Computed values

crystal, symmetry, method, volume per atom [Å³/atom]
BiSe5Sr2Y, Pnma, r²SCAN, 30
AlCr3Fe5NNi3O15, Cm, r²SCAN, 10
AlDy2InLa2Mg2, P-4m2, r²SCAN, 28
Ge2MnPd, P21, r²SCAN, 15